We ran PBE on indium aluminum arsenide (In₂AlAs₃) [P3m1, trigonal] and found that its calculated density is 4.850 g/cm3, its mean NN distance is 2.574 angstrom, its cell parameter a is 4.264 angstrom, its unit cell dimension c is 10.46 angstrom and its ⟨dNN⟩ (As site, 4-fold coordination) is 2.615 angstrom.
When strontium aluminum tin oxide (SrAl₂SnO₆) [R32, rhombohedral] is calculated with PBEsol, the calculated density is 5.661 g/cm3, the mean NN distance is 1.965 angstrom, the cell parameter a is 5.271 angstrom and the unit cell dimension c is 13.03 angstrom.
When MgS2 [C2/m] is calculated with PBEsol, the calculated density is 2.419 g/cm3, the mean NN distance is 2.251 angstrom, the cell parameter a is 6.784 angstrom, the cell length b is 3.943 angstrom, the unit cell dimension c is 5.073 angstrom and the angle β between the conventional lattice vectors a and c is 116.6 degrees.
We ran PBEsol on strontium calcium zirconium oxide (SrCaZr₂O₆) [P4/mmm, tetragonal] and found that its calculated density is 4.866 g/cm3, its mean NN distance is 2.218 angstrom, its cell parameter a is 4.108 angstrom, its unit cell dimension c is 8.214 angstrom and its ⟨dNN⟩ (Zr site, 6-fold coordination) is 2.054 angstrom.
When ordered Ta₀.₅Nb₀.₅C [Pmm2, orthorhombic] is calculated with r2SCAN, the calculated density is 10.69 g/cm3, the mean NN distance is 2.267 angstrom, the cell parameter a is 2.864 angstrom, the cell length b is 3.053 angstrom, the unit cell dimension c is 10.58 angstrom and the ⟨dNN⟩ (C site, 6-fold coordination) is 2.272 angstrom.
When Pd2LiBi [P4/mmm] (P4/mmm order with 67% unlike pairs) is calculated with PBEsol, the calculated density is 10.63 g/cm3 and the mean NN distance is 2.833 angstrom.
When Hf3Ti4N7 [C2/m] is calculated with PBEsol, the calculated density is 9.506 g/cm3, the mean NN distance is 2.137 angstrom, the cell parameter a is 10.20 angstrom, the cell length b is 3.078 angstrom, the unit cell dimension c is 9.230 angstrom and the angle β between the conventional lattice vectors a and c is 95.78 degrees.
We ran PBEsol on Pt₄CuAl₃ intermetallic [P3m1, trigonal] and found that its calculated density is 13.28 g/cm3, its mean NN distance is 2.546 angstrom, its cell parameter a is 2.874 angstrom, its unit cell dimension c is 16.17 angstrom and its ⟨dNN⟩ (Cu site, 12-fold coordination) is 2.736 angstrom.
When PbZnSiS₄ [R3m, rhombohedral] is calculated with PBE+D3(BJ), the calculated density is 4.583 g/cm3, the mean NN distance is 2.414 angstrom, the cell parameter a is 3.547 angstrom, the unit cell dimension c is 42.80 angstrom and the ⟨dNN⟩ (Si site, 6-fold coordination) is 2.400 angstrom.
We ran PBE on SbTe₄ [P4/mcc, tetragonal] and found that its calculated density is 6.200 g/cm3, its mean NN distance is 2.932 angstrom, its cell parameter a is 6.475 angstrom, its unit cell dimension c is 8.077 angstrom and its ⟨dNN⟩ (Sb site, 8-fold coordination) is 3.241 angstrom.
When ZnSnO3 [R32] is calculated with PBEsol, the calculated density is 6.739 g/cm3, the mean NN distance is 2.033 angstrom, the cell parameter a is 5.278 angstrom, the unit cell dimension c is 14.22 angstrom and the ⟨dNN⟩ (Zn site, 6-fold coordination) is 2.148 angstrom.
When lead zirconium niobium oxide (Pb₂ZrNbO₆) [P4/mmm, tetragonal] is calculated with PBE, the calculated density is 8.145 g/cm3, the mean NN distance is 2.223 angstrom, the cell parameter a is 4.136 angstrom, the unit cell dimension c is 8.278 angstrom and the ⟨dNN⟩ (Pb site, 12-fold coordination) is 2.925 angstrom.